## zinc-blende indium phosphide, +1% biaxial strain in the (001) plane, other dimensions held
PBE+D3 results
computed electronic band gap: 0.5 eV
measured: unstrained InP (sphalerite, F-43m): band gap 1.35 eV (at Γ)